Simulation summary

| formula | symmetry | case | method | density of states N(E) averaged over approximately EF ± 0.4 eV [states/eV per atom] |
|---|---|---|---|---|
| fluorite-type Sn₂Pt | - | Sn-site Al, 1 in 16 | HSE06 | 0.277 |
| SrSn4 | C2/c | Pb substituting for Sn (11-fold site), 1 in 24 | PBEsol | 0.468 |
| AlAuNiHf | P-3m1, #164 | neutral Au monovacancy, 32-atom cell | MS-PBEl | 0.474 |
| Ta8Cr15Mo | R-3m | - | MS2 | 0.960 |